Experiment gives TiO2 (rutile, P42/mnm) a thermal conductivity of 13 W/(m K) (along c, 273 K). Experiment gives TiO2 (tetragonal) a thermal conductivity of 8.4 W/(m K) (single crystal, in the basal plane, 298 K).
Task: estimate the r²SCAN result for cotunnite-type TiO2 (space group Pnma).
Answer: lattice thermal conductivity along a at 300 K by the Boltzmann equation in r2SCAN 6.28 W/(m K), lattice thermal conductivity along b at 300 K by the Boltzmann equation in r2SCAN 6.70 W/(m K), lattice thermal conductivity along c at 300 K by the Boltzmann equation in r2SCAN 4.15 W/(m K), free path beyond which half of the heat is carried at 300 K by the Boltzmann equation in r2SCAN 3.9 nm, mean lattice thermal conductivity with one isotope of each element at 300 K by the Boltzmann equation in r2SCAN 5.73 W/(m K) and share of the heat-carrying phonons' scattering that is by four-phonon collisions at 300 K by the Boltzmann equation in r2SCAN 11.0 %

Task: estimate the r2SCAN+rVV10 result for RbMg4P3 (space group No. 166).
Answer: lattice thermal conductivity along a at 300 K by the Boltzmann equation in r2SCAN 4.75 W/(m K), lattice thermal conductivity along b at 300 K by the Boltzmann equation in r2SCAN 4.75 W/(m K), lattice thermal conductivity along c at 300 K by the Boltzmann equation in r2SCAN 1.76 W/(m K), free path beyond which half of the heat is carried at 300 K by the Boltzmann equation in r2SCAN 11.5 nm, mean lattice thermal conductivity with one isotope of each element at 300 K by the Boltzmann equation in r2SCAN 3.81 W/(m K) and share of the heat-carrying phonons' scattering that is by four-phonon collisions at 300 K by the Boltzmann equation in r2SCAN 11.5 %